Computed values

With r2SCAN+rVV10, we obtain for a (0001) slab of W2As3S4 (space group P312) a specific surface energy of 0.13 J/m^2.
With r2SCAN+rVV10, we obtain for a (312) slab of Ba4GeTe2 (space group I-42d) a specific surface energy of 0.59 J/m^2.
Calculations on a (20-21) slab of MgO (space group P-6m2) with r²SCAN (remark: may be polar) yield a specific surface energy of 1.85 J/m^2. In the lab, MgO (Fm-3m) shows a mean surface energy of 1 J/m² (298 K).
With r2SCAN+rVV10, we obtain for a (0001) slab of HoErWB6 (space group P6mm) a specific surface energy of 3.21 J/m^2.
Calculations on a (10-1) slab of NbV2O6 (space group P21) with r²SCAN yield a specific surface energy of 1.11 J/m^2.
With r2SCAN+D4, we obtain for a (13-1) slab of BiHgO2Cl (space group C2/c) a specific surface energy of 0.43 J/m^2.
Calculations on a (011) slab of Ag2ZnSiS4 (space group Pc) with r²SCAN yield a specific surface energy of 0.33 J/m^2.
Calculations on a (001) slab of Ba3Sr9Bi4Br12 (space group Pmmm) with r²SCAN yield a specific surface energy of 0.21 J/m^2.
With r²SCAN, we obtain for the (001) surface of Rb7LiPb8O12 (space group P1) a specific surface energy of 0.37 J/m^2.
With r²SCAN, we obtain for a (0001) slab of ScHf2N (space group P3m1) a specific surface energy of 1.79 J/m^2.
Calculations on a (100) slab of Ba2Sb (space group I4/mmm) with GGA-PBEsol yield a specific surface energy of 0.47 J/m^2.
With r2SCAN+rVV10, we obtain for a (211) slab of Al2GeSe (space group I-42d) a specific surface energy of 0.92 J/m^2.